r²SCAN ΔSCF on r²SCAN+rVV10 geometries gives a C atom (in C5H7O2; bonded to O and 2 C; one of 2 alike) of the adsorbed product of the step Cu(acac)2 → Cu(acac)* + acac* on bare (111)-oriented aluminum surface (coverage 0.91 per nm²) (remark: not checked against measurements; the product may have lower forms) a C 1s BE shift from C with 4 bonded H neighbors in CH4 vapor (WF of the adsorbate-free surface added) of -1.03 eV, an initial-state C 1s binding energy shift (vs. C bound to 4 H in gaseous CH4, work function of the adsorbate-free surface added) of 4.15 eV and a final-state (FS) term of the C 1s CLS (ref. C bound to 4 H in CH4 gas, adsorbate-free surface WF added) of -5.18 eV.
RPBE//r²SCAN+rVV10 predicts that the reaction Zr(TMEDA)* + 4 F* → Zr vacancy + ZrF4(TMEDA)(g) (TMEDA = tetramethylethylenediamine) at a top Zr atom (originally bonded to 6 F; already out on the surface, 6.4 Å from its lattice site) on fluorinated (-111)-oriented slab of monoclinic ZrO2 with 18.0 × 10¹⁴ fluorine atoms per cm² (in a rebuilt form of the surface, 1.33 nm² cell) (remark: not checked against measurements; the surface has many rebuilt forms, and lower ones may exist; the surface is metastable, as it has a lower form) has an E_des(etch product) of -0.34 eV.
r²SCAN+rVV10 gives a freestanding ZrO2 membrane with (-111) faces and 6 cation layers, derived from the monoclinic P21/c polymorph (bare, doped with 1 N for O and 1 F for O per 44 Å² cell, dopants in the outermost cation layer) (remark: not checked against measurements) a mean change on doping in the bond vectors of cation layer 1, counted from the face near the dopants of 0.14 Å, a mean change on doping in the bond vectors of cation layer 2, counted from the face near the dopants of 0.04 Å, a mean change on doping in the bond vectors of cation layer 3, counted from the face near the dopants of 0.01 Å, a mean change on doping in the bond vectors of cation layer 4, counted from the face near the dopants of 0.00 Å, a mean change on doping in the bond vectors of cation layer 5, counted from the face near the dopants of 0.00 Å and a mean change on doping in the bond vectors of cation layer 6, counted from the face near the dopants of 0.01 Å.
r2SCAN meta-GGA gives dissolved Rh in HfB2 (space group P6/mmm) (rich limits set by the pure elements or spontaneous vacancies, ignoring other compounds) (remark: this method missed its lab check; may not be converged with the cell's size; this route is in doubt) an equilibrium E_a for Hf-vacancy-assisted diffusion from the ground-state site, Hf-rich of 11.22 eV and an equilibrium activation energy for diffusion by the Hf vacancy mechanism, relative to its most stable site (B-rich limit) of 5.90 eV.
HSE06 hybrid DFT predicts that the magnesium–vacancy complex (Mg_Al–Va_N) in 2H-AlN (charge +1, spin 1/2, about Cs symmetry, nucleus: Al with 3 N at 1.82 to 1.83 Å, 3.6 Å from the atom with the most spin) has a ²⁷Al quadrupolar coupling constant of 28.4 MHz, a quadrupolar asymmetry parameter η_Q of 0.03, a Voronoi spin population of the atom of 0.098 electrons, a local s-channel spin population (PAW-sphere projection) of -0.001 electrons, a site-projected net spin of p character (PAW sphere) of 0.007 electrons and a d contribution to the site's PAW-sphere spin magnetisation of 0.005 electrons.
r²SCAN+rVV10 predicts that Ti(NMe2)4 adsorbed on bare Cu2O(111) (coverage 0.81 per nm², intact) (remark: partly dissociated, with a bond stretched by over 18%) has a shortest bond length between an Ti atom of the adsorbate and an O atom of the surface of 1.95 Å, a shortest bond length between an N atom of the adsorbate and an Cu atom of the surface of 1.92 Å, a largest change in d(Ti–N) from the free to the adsorbed molecule of 0.406 Å, a largest change in d(C–N) from the free to the adsorbed molecule of 0.037 Å and a largest change in d(C–H) from the free to the adsorbed molecule of -0.014 Å.
transition-state theory on r²SCAN+rVV10 predicts that the reaction P=O + H2 → P(H)-OH of one molecule with one P=O bond in PSG with a cation fraction P/(P + Si) of 1/9 (model Si32P4O74) (at one 1.45 Å bond picked for a low product, with the attacked P bonded to 4 O, and the double bond's O to 1 P) (remark: not checked against measurements; the glass is a bond-switching model; other bonds change too; may be several orders of magnitude too high; the highest of 2 saddles; rough, as the saddle's unstable mode wasn't resolved; a higher saddle may lie on the way; no tunnelling or back reaction) has a log10 of the reaction rate constant k in s⁻¹ at 25 °C, starting from the molecular precursor state beside the bond of -21.9 and a log10 of the reaction rate per bond in s⁻¹ at 25 °C, in equilibrium with the gas at 1 bar of -25.7.
r²SCAN+rVV10//rev-vdW-DF2 gives the reaction Ru(dmbd)(CO)3* → Ru(CO)3* + dmbd* on Al-terminated RuAl(100) precovered with 14.9 Al per nm² (1.61 nm² cell, dmbd: 2,3-dimethylbutadiene) (remark: the same calculation in rev-vdW-DF2 missed its lab check on clean surfaces' barriers; the barrier may be far too high, as the path may not begin at the reactant's lowest pose; the layer is metastable; only an estimate, as no saddle converged; the clean surface's value is doubtful; further bonds break past the saddle; it binds differently on the clean surface) a ΔΔE_TS (covered − clean, each vs. gas phase) of -0.06 eV.
HSE06 ΔSCF gives a Ga atom (bonded to 5 O at 1.85 to 2.29 Å; bonded to the added O; 1.4 Å into the amorphous InGa3Zn2O8 from the interface) at interstitial O (charge -2; 0.8 Å into the amorphous InGa3Zn2O8 from the interface) in a stack of amorphous Al2O3/amorphous InGa3Zn2O8 heterostructure (remark: atoms' shifts narrowly missed their lab check; one small model of the interface; includes a wider rearrangement of the stack; atoms move off their sites) a Ga 2p core-level shift with respect to the mean binding energy in the interior of a-InGa3Zn2O8 without the defect of -0.64 eV.
r²SCAN+rVV10//rev-vdW-DF2 predicts that the surface step CoCl2* + SiI3* → CoCl* + SiClI3* on the Co/Si-terminated (110) face of CoSi2 (remark: this method puts whole depositions too far uphill) has a reaction energy E_rxn, non-interacting separate adsorbates of 0.26 eV.
G0W0@ωB97X-D3(BJ)//ωB97X-D3(BJ) gives gaseous CMe4 (name: neopentane) an IE of occupied level 1, numbered from the top with degenerate levels merged of 11.6 eV, an IE of occupied level 2, numbered from the top with degenerate levels merged of 13.1 eV, an IE of occupied level 3, numbered from the top with degenerate levels merged of 14.2 eV, an IE of occupied level 4, numbered from the top with degenerate levels merged of 15.5 eV and an IE of occupied level 5, numbered from the top with degenerate levels merged of 18.0 eV.
RPBE//r²SCAN+rVV10 predicts that the etch step Br2(g) → Br (on a further Ge) + Br (on the site's own Ge), with the surface's Ge-Ge and Ge-Ge parted, and Ge-H formed (the first reaction of Br2 near the Ge-Ge chain bond of (*Ge)(*GeH)2GeH) on H/Ge(110) at a coverage of one H on every top-layer Ge atom (1.36 nm² cell) (remark: r2SCAN+rVV10 missed its lab check on barriers; another bond may react more easily) has an E_act (adsorbed reactants → TS) of 0.67 eV, a relative TS energy (separated reactants = 0) of 0.61 eV and a backward barrier of 0.95 eV.